Simulation summary

Compound & Space group & Theory & Result \\
\hline
Tl3PrSm2Se6 & C2/m & r2SCAN+rVV10 & conduction-band effective mass 0.72 m0 \\
Y₃BiS₂ & P-3m1 & r²SCAN & optical reflectivity R at 450 nm 23 %; optical reflectivity R at 550 nm 35 %; optical reflectivity R at 633 nm 56 %; optical reflectivity R at 650 nm 58 % \\
Ti₄PdZn₃ & Pmma & r²SCAN & occupation n_3d per Ti atom 3.1; occupied Ti 3d band center relative to the Fermi level -1.53 eV; occupation n_4d per Pd atom 9.3; occupied Pd 4d band center relative to the Fermi level -3.75 eV; occupation n_3d per Zn atom 9.9; occupied Zn 3d band center relative to the Fermi level -7.28 eV \\
Li₂TlInTe₄ & I-4 & r2SCAN+rVV10 & avg. Bader vol. (Li) 4.0 Å^3; avg. Bader vol. (Tl) 29.8 Å^3; avg. Bader vol. (In) 24.6 Å^3; avg. Bader vol. (Te) 50.8 Å^3 \\
Ba₂ScUS₆ & P2₁/c & r2SCAN+rVV10 & magnitude of the U spin magnetic moment with spin-orbit coupling 1.05 μ_B \\
La₄IrPtAu₂ & P2/m & r²SCAN & reflectance dip wavelength 480 nm; dip reflectivity R_dip 25 % \\
ZrCoB₄ & Pbam & r²SCAN & C44 151 GPa; C55 156 GPa; C66 236 GPa \\
2H-MoSe₂ & - & r2SCAN+rVV10 & energy separation ΔE to the next valence band 0.34 eV \\
MoRh2Pt & Ama2 & r²SCAN & ε″ (interband, 3 eV) 32; ε″ (interband, 5 eV) 8.5 \\
LaNi₄P₁₂ & Im-3 & r²SCAN & La 5d projected DOS at the Fermi level (states/eV per La atom) 1.02; La 4f projected DOS at the Fermi level (states/eV per La atom) 0.17; Ni 3d projected DOS at the Fermi level (states/eV per Ni atom) 0.76; P 3p projected DOS at the Fermi level (states/eV per P atom) 0.31 \\
Ba₃SrMg₄F₁₆ & Cm & r²SCAN & C44 49.0 GPa; C55 31.7 GPa; C66 39.6 GPa; C15 -5.3 GPa; C25 -15.3 GPa; C35 -4.6 GPa \\
BaSrMg₂ & Fm-3m & r²SCAN & occupation n_5p per Ba atom 6.0; occupied Ba 5p band center relative to the Fermi level -14.09 eV \\